DFT results

Crystal & Space group & System & Theory & Remark & Result \\
\hline
CNC(CH3)NC adsorbed on Co(0001) & - & - & rev-vdW-DF2 & - & shortest bond from adsorbate C to surface Co 1.88 Å; longest C-N bond length within the adsorbate 1.35 Å; C-C bond length within the adsorbate 1.49 Å; longest C-H bond length within the adsorbate 1.10 Å \\
amorphous-phase HfSiO$_4$ & - & one Ar atom, at the transition state in one cell's bottleneck window, ringed by 3 hafnium, 4 silicon and 7 oxygen atoms, centered 1.53 Å from the nearest atom of the unperturbed matrix, closest approach 2.58 Å between argon and oxygen & r2SCAN+rVV10 & a learned potential made the glass & harmonic wavenumber of the guest with the glass held still (highest mode) 280 cm-1; harmonic wavenumber of the guest with the glass held still (2nd highest mode) 120 cm-1 \\
InGaZnO4 (R3m) with Sn on 25% of the Zn sites (3.1×10²¹ cm⁻³) & - & crystal with Ga and Zn in separate layers, periodic array of neutral dopants, at the undoped r2SCAN lattice, no spin-orbit coupling & LAK on r2SCAN geometries & not checked against measurements; one dopant per cell can't show mixed charge states & number of free carriers per dopant in the host's bands 0.00 \\
Cu & Fm-3m & V on Cu's site at the top of the slip by 1/2[1-10] on (110) & RPBE on r2SCAN geometries & not checked against measurements & segregation energy (on the site nearest the fault plane, negative if bound) 0.078 eV; segregation energy (on the lowest site near the fault, negative if bound) -0.040 eV \\
non-crystalline HfO$_2$ with 6.7 surface OH groups per square nanometer & - & trimethoxy(phenyl)silane adsorbed, simulation cell cross-section 1.19 nm² & transition-state theory on r2SCAN+rVV10 & not checked against measurements; includes a surface proton's move; one patch of a glass that a learned potential made & Arrhenius activation energy of molecular desorption (250 °C) 1.61 eV; log10 of the prefactor of molecular desorption in s⁻¹ (250 °C) 21.7; log10 of the rate constant of molecular desorption in s⁻¹ (150 °C) 2.5; log10 of the rate constant of molecular desorption in s⁻¹ (250 °C) 6.2; log10 of the rate constant of molecular desorption in s⁻¹ (350 °C) 8.7; log10 of the rate constant of molecular desorption in s⁻¹ (450 °C) 10.4 \\
an isolated pair of neutral Si and Rb atoms & - & lowest electronic state found, spin-unrestricted & scalar-relativistic r2SCAN & - & net number of unpaired spins (1.8 Å apart) 1; net number of unpaired spins (2 Å apart) 1; net number of unpaired spins (2.2 Å apart) 3; net number of unpaired spins (2.4 Å apart) 3; net number of unpaired spins (2.6 Å apart) 3 \\
beta-Si3N4 & P63/m & Li on Si's site & HSE06 & the carriers may be the host's own; a charge may not be stable; the host's gap may be too narrow & transition level above valence band (+3/0) 0.40 eV; transition level below conduction band (+3/0) 5.36 eV \\
amorphous WO3 with 4.1 OH per nm² (a model of tungsten's native oxide) & - & bis(ethylcyclopentadienyl)ruthenium adsorbed on a full inhibitor layer of bis(dimethylamino)dimethylsilane (bound by SiMe2(NMe2)2 + 2 H* → SiC4H13N* + C2H7N; 2.0 per nm²), 1.46 nm² cell, gas at 10 Pa & transition-state theory on r2SCAN+rVV10 & not checked against measurements; one patch of a glass that a learned potential made; with estimated vibrations & log10 of the equilibrium fractional coverage by the intact molecule, ignoring reactions (250 °C) -7.3 \\